| Formula | Space group | Case | Method | Lattice constant a [Å] | Lattice constant b [Å] | Lattice constant c [Å] | Density [g/cm³] | Mean distance to the nearest neighbour [Å] | Shortest distance from P to its first shell of neighbours [Å] |
|---|---|---|---|---|---|---|---|---|---|
| Ga6Al2NP7 | Pm | +0.8% equibiaxial strain in (100) | DFT-PBE | 9.300 | 3.848 | 9.404 | 3.696 | 2.285 | 2.349 |